When TlCdFI2 (space group P2_1/m) is calculated with vdW-DF3-opt1, the mean atomic volume is 30.6 Å^3/atom.